Computed values

With GGA-PBEsol, we obtain for a neutral Ca interstitial in Ca3Sn [P63/m, no. 176] (24 atoms per supercell) a density of states N(E) averaged over approximately EF ± 0.4 eV of 0.637 states/eV per atom.
Calculations on Co-site Au in NbRuCoAg [Pmmm, no. 47] (1/8 substitution) with optB88-vdW yield a density of states N(E) averaged over approximately EF ± 0.4 eV of 0.749 states/eV per atom, a spin polarization near the Fermi level of -37.41 %, a net μ_spin per cell of 4.1 Bohr magnetons and a largest atomic spin magnetic moment of 0.836 Bohr magnetons.
Calculations on a neutral N-on-Ga antisite defect in SrCuGaN [P4/nmm, no. 129] (32 atoms per supercell) with r²SCAN yield a density of states N(E) averaged over approximately EF ± 0.4 eV of 0.307 states/eV per atom.
Calculations on a neutral La vacancy in LaFeSi3 [I4mm] (25-atom cell) with r²SCAN (remark: doubtful: the average over energy may be far from the value at the Fermi level itself, and can even change the other way) yield a density of states N(E) averaged over approximately EF ± 0.4 eV of 0.539 states/eV per atom.
Calculations on Au5Zn4Al [P4/mmm] with r²SCAN (remark: doubtful) yield a density of states N(E) averaged over approximately EF ± 0.4 eV of 0.212 states/eV per atom.
Calculations on Cl substituting for Se in La2PtSe [R-3m] (1 in 7) with HSEsol yield a density of states N(E) averaged over approximately EF ± 0.4 eV of 0.557 states/eV per atom.
Calculations on Zn-site Mg (next to 12 Zn) in PdZn7 [Fm-3m, no. 225] (1/28 substitution) with BEEF-vdW yield a density of states N(E) averaged over approximately EF ± 0.4 eV of 0.271 states/eV per atom.
With AM05, we obtain for Mo8C3P [P422, no. 89] a density of states N(E) averaged over approximately EF ± 0.4 eV of 0.683 states/eV per atom.
With r²SCAN, we obtain for Sc-site Zr in ScPdIn5 [P4/mmm, no. 123] (1/4 substitution) a density of states N(E) averaged over approximately EF ± 0.4 eV of 0.383 states/eV per atom.
With r²SCAN, we obtain for Se substituting for As in Ag3AsO4 [P-43n] (1 in 4) a density of states N(E) averaged over approximately EF ± 0.4 eV of 0.049 states/eV per atom.
Calculations on hexagonal FeGe [P6/mmm] with HSE yield a density of states N(E) averaged over approximately EF ± 0.4 eV of 0.335 states/eV per atom, a spin polarization near the Fermi level of 4.19 % and a largest atomic spin magnetic moment of 2.616 Bohr magnetons. When it is measured, the ordered moment is 1.67 μB (hexagonal, for Fe, 4.2 K).
With HSE12s, we obtain for Hf4Zr4Ir4Co3Ni [P-43m] (remark: not the ground state) a density of states N(E) averaged over approximately EF ± 0.4 eV of 0.437 states/eV per atom, a spin polarization near the Fermi level of 22.61 % and a largest atomic spin magnetic moment of 1.992 Bohr magnetons.